Calculated properties

Ba4NaB3N6 (100) [Im-3m] / r2SCAN (remark: may be polar) / surface formation energy: 1.17 J/m2
Zn2Ta2N (01-12) [P-3m1] / r2SCAN / surface formation energy: 1.58 J/m2
In5La3O12 (211) [Ia-3d] / r2SCAN (remark: may be polar) / surface formation energy: 1.33 J/m2
V2P (001) [Pnma] / r2SCAN / surface formation energy: 2.32 J/m2
LiBaP [P63/mmc], (0001) surface / r2SCAN / surface formation energy: 0.70 J/m2
La23RuO48 (100) [Pm] / r2SCAN (remark: may be polar) / surface formation energy: 0.77 J/m2
Hf2Sc5B13 (112) [Pm] / r2SCAN / surface formation energy: 2.35 J/m2
TaKO3 (100) [Pm-3m] / r2SCAN (remark: may be polar) / surface formation energy: 1.56 J/m2
Ca3SbO (210) [Pm-3m] / r²SCAN+rVV10 / surface formation energy: 0.49 J/m2
Sn(AsO4)(OH)·H2O (100) [P-1] / r2SCAN / surface formation energy: 0.57 J/m2
Ru7Hf4As6 (321) [Im-3m] / r2SCAN / surface formation energy: 1.81 J/m2
WTaCsN4 (21-30) [P63] / r²SCAN+rVV10 / surface formation energy: 1.66 J/m2
N3SO2F (10-1) [Cc] / r²SCAN+rVV10 (remark: may be polar) / surface formation energy: 0.26 J/m2
Ta4W5Re3C8N4 [Imm2], (001) surface / r2SCAN / surface formation energy: 2.30 J/m2
GaTaMn2 (110) [Fm-3m] / r2SCAN / surface formation energy: 1.79 J/m2
ordered Ba0.125Sr0.875ZnO2 (11-1) [Pm] / r2SCAN / surface formation energy: 1.01 J/m2
Zn12Mg3GeF32 (010) [Cmmm] / r²SCAN+rVV10 / surface formation energy: 0.69 J/m2
ordered BeGe0.4Si0.6N2 (110) [Pna21] / r2SCAN / surface formation energy: 2.36 J/m2
EuB2O4 (010) [C2/c] / r2SCAN / surface formation energy: 0.65 J/m2
Mo3N4 (0001) [R-3m] / r2SCAN / surface formation energy: 1.62 J/m2
L11 CuPt (02-21) [R-3m] / r2SCAN / surface formation energy: 1.95 J/m2
Cd2GeTe4 (221) [P-42m] / r²SCAN+rVV10 (remark: may be polar) / surface formation energy: 0.47 J/m2
ZnMg2S3 (310) [Cmc21] / r2SCAN / surface formation energy: 0.58 J/m2
ZnReTa2 (111) [Fm-3m] / PBEsol / surface formation energy: 2.31 J/m2